When a-B-Si-O-N (cation ratio B:Si = 56:44, N/(N+O) = 0.06) is calculated with r²SCAN+rVV10 (remark: a learned potential made the glass), the mass density (ρ) is 2.114 g/cm³, the modulus of elasticity is 44.4 GPa, the average number of nearest neighbors per cation is 3.43, the mean bond distance is 1.506 angstrom and the formation energy per atom is -2.60 eV per atom.
When amorphous Si70Al30 oxynitride with 67% N is calculated with r²SCAN+rVV10 (remark: a learned potential made the glass), the mass density (ρ) is 2.951 g/cm³, the modulus of elasticity is 200 GPa, the average number of nearest neighbors per cation is 4.04, the mean bond distance is 1.755 angstrom and the formation energy per atom is -1.71 eV per atom.
When non-crystalline 49.4ZnO–17.6Ga₂O₃–32.9SnO₂ (mol%) is calculated with r²SCAN+rVV10 (remark: a learned potential made the glass), the mass density (ρ) is 5.796 g/cm³, the modulus of elasticity is 110 GPa, the average number of nearest neighbors per cation is 4.84, the mean bond distance is 1.989 angstrom and the formation energy per atom is -1.76 eV per atom.
We ran r²SCAN+rVV10 on non-crystalline Si₂₄Te₇₆ (remark: a learned potential made the glass) and found that its mass density (ρ) is 4.775 g/cm³, its modulus of elasticity is 16.2 GPa, its average number of nearest neighbors per atom is 2.53, its mean bond distance is 2.605 angstrom and its formation energy per atom is 0.0467 eV per atom.
When non-crystalline 78.8HfO₂–12.7Al₂O₃–8.5Nb₂O₅ (mol%) is calculated with r²SCAN+rVV10 (remark: a learned potential made the glass), the mass density (ρ) is 7.665 g/cm³, the modulus of elasticity is 128 GPa, the average number of nearest neighbors per cation is 5.95, the mean bond distance is 2.037 angstrom and the formation energy per atom is -3.49 eV per atom.
We ran r²SCAN+rVV10 on amorphous Ga30Ge8Se62 (remark: a learned potential made the glass) and found that its mass density (ρ) is 4.652 g/cm³, its modulus of elasticity is 31.2 GPa, its average number of nearest neighbors per atom is 3.06, its mean bond distance is 2.432 angstrom and its formation energy per atom is -0.481 eV per atom.
When non-crystalline Ga₁₉Ge₅S₇₆ is calculated with r²SCAN+rVV10 (remark: a learned potential made the glass), the mass density (ρ) is 2.660 g/cm³, the modulus of elasticity is 18.6 GPa, the mean bond distance is 2.225 angstrom and the formation energy per atom is -0.286 eV per atom.
We ran r²SCAN+rVV10 on non-crystalline Ga₁₃In₉Se₇₈ (remark: a learned potential made the glass) and found that its mass density (ρ) is 4.697 g/cm³, its modulus of elasticity is 21.9 GPa, its mean bond distance is 2.488 angstrom and its formation energy per atom is -0.268 eV per atom.